Calculated properties

Calculations on the reaction Al* + DME(g) → Al(DME)* (DME = 1,2-dimethoxyethane) at a top Al atom (originally bonded to 3 O and 3 F) on (0001) surface of fluorinated α-Al2O3, 15.3 F atoms/nm² (A = 1.37 nm² per surface cell) with RPBE//r2SCAN+rVV10 (remark: not checked against measurements; a state may be metastable) yield a reaction energy of the ligand's uptake of 1.20 eV.
With r2SCAN+rVV10, we obtain for the etch step *Ru + *F → RuF(g) (the Ru is an adatom, and takes F from the terrace) on F-covered Ru(0001) (1.0 F atoms per nm² on the terrace) (A = 1.01 nm² per surface cell) (remark: the saddle may be that of another motion) a zero-point correction to the activation barrier of 0.00 eV.
With DD-RSH-CAM, we obtain for Mn on Zr's site in monoclinic ZrO2 (P21/c) (remark: the carriers may be the host's own; a charge may not be stable; a further charge may be stable; this method missed its lab check) a highest stable charge of 3 e.
With optB88-vdW//r2SCAN+rVV10, we obtain for the reaction N-H* + HfCp(NMe2)3 → N-Hf(C5H5)(NMe2)2* + HNMe2 (HfCp(NMe2)3 = (cyclopentadienyl)tris(dimethylamido)hafnium) at a full inhibitor layer of CF3COOH (bound by CF3COOH + NH2* → C2O2F3* + NH3; 3.4 per nm²), less one molecule per cell, on amorphous Si3N4 with 4.3 NH2 and 4.3 NH per 100 Å² of surface (slab cell with a surface area of 1.16 nm²) (remark: not checked against measurements; an unconfirmed saddle; its edge-sharing tetrahedra may be unusually reactive; one patch of a glass that a learned potential made; the slab has a lower form) a transition-state energy (relative to the separated reactants) of 0.20 eV, an activation barrier (from the adsorbed state) of 1.52 eV and a shift of the transition-state energy by the inhibitor (inhibited less uninhibited surface, each at its best site) of 0.81 eV.
Calculations on the reaction Mo(PhEt)2 → Mo(PhEt)* + PhEt* (Mo(PhEt)2 = bis(ethylbenzene)molybdenum) at a full inhibitor layer of butylphosphonic acid (bound by BuPO3H2 → PC4H10O3* + ½ H2; 5.6 per nm²), less one molecule per cell, on clean TiN(100) (A = 1.78 nm², P = 10 Pa) with transition-state theory on r2SCAN+rVV10 (remark: not checked against measurements; a structure isn't fully relaxed; a surface atom is drawn up, over an unknown barrier; from a constrained structure, not a true saddle; its electronic state is in doubt; the final products' energy is unknown; the top may be a constrained point on the way into the layer; with estimated vibrations) yield a log10 of the net rate per site in s⁻¹, ignoring competing reactions (150 °C) of -93.1, a log10 of the net rate per site in s⁻¹, ignoring competing reactions (250 °C) of -75.7 and a log10 of the net rate per site in s⁻¹, ignoring competing reactions (350 °C) of -63.8.
Calculations on the gas-phase reaction ScCl3(C2H4)⁻ → ScCl2(C2H4)⁻ + Cl with ωB97M-V//ωB97X-D3(BJ) (remark: not checked against measurements) yield a dissociation energy at 0 K of 4.47 eV.
With binary-encounter-Bethe (BEB) theory on Hartree-Fock orbitals with an ωB97M-V threshold, we obtain for gaseous InMe(OMe) (name: methoxo(methyl)indium) (remark: not checked against measurements) a peak total electron-impact ionization cross section of 11.6 Å² and an electron energy at the peak of the ionization cross section of 79 eV.
Calculations on NbRhP (Pnma) (r2SCAN structure, axes b < a < c) with LAK yield a mean Fermi velocity of 3.14 ×10⁵ m/s.
With CCSD(T)//ωB97X-D3(BJ), we obtain for gaseous CoCl(NH2) (name: amidochlorocobalt) (remark: not checked against measurements) a vertical ionization energy of 9.43 eV, a vertical electron affinity of 1.70 eV, an adiabatic electron affinity of 1.74 eV and an anion vertical detachment energy of 1.91 eV.
With r2SCAN-D4//ωB97X-D3(BJ), we obtain for gaseous PdO2⁻ (doublet, anion of: palladium dioxide) (remark: a ground state's spin is unsure) an electronic energy of the quartet relative to the doublet of -0.05 eV.
With ωB97M(2)//PBE0-D3(BJ), we obtain for the gas-phase reaction SiH3(NsBu2) → SiH(NsBu2) + H2 (remark: the same calculation in ωB97M-V missed its lab check) an activation enthalpy at 298 K (one step) of 255.0 kJ/mol.
With CCSD(T)//ωB97X-D3(BJ), we obtain for the gas-phase dissociative ionization e⁻ + Me-amd → CH3NC(CH3)NCH2⁺ + H + 2 e⁻ (parent molecule: the neutral radical of the N,N'-dimethylacetamidinato ligand) (remark: not checked against measurements) a thermochemical threshold energy at 0 K of 10.20 eV.
Calculations on the gas-phase reaction IrCp(CO)2 → IrCp(CO) + CO with rev-vdW-DF2//PBE0-D3(BJ) (remark: not checked against measurements; a ground state's spin is unsure) yield a reaction enthalpy at 298 K of 301.7 kJ/mol.
With r2SCAN-D4//ωB97X-D3(BJ), we obtain for the gas-phase dissociation GeMe3(NHMe) → GeMe2(NHMe) + CH3 (remark: not checked against measurements) a bond dissociation energy at 0 K of 2.99 eV.
Calculations on an O atom (of a hydroxyl; neighbours Ga at 1.92 Å (which has 4 O), Ga at 1.99 Å (5 O); H at 0.981 Å; 0.98 Å from the defect) at interstitial H (charge +1; as a hydroxyl; nearest metals Ga at 2.4 Å, Ga at 2.4 Å, Ga at 2.7 Å, Ga at 2.8 Å and Ga at 3.2 Å) in amorphous oxide with a metal composition of In:Ga:Zn = 1:2:1 with r2SCAN with half a core hole (remark: such values missed their lab check; a learned potential made the glass; includes a lasting rearrangement of the glass) yield a shift of the onset of the O K-edge absorption (relative to the same atom without the defect) of 0.96 eV and a shift of the centroid of the O K-edge absorption (relative to the same atom without the defect) of 1.07 eV.
Calculations on a freestanding HfO2 membrane with (-111) faces and 5 cation layers, derived from the monoclinic P21/c polymorph (4 added O (peroxo) per side per 44 Å² cell) with r2SCAN+rVV10 (remark: not checked against measurements; the k-mesh can miss a band edge) yield an electron affinity (from the bulk band edge, mean of both faces) of 4.39 eV.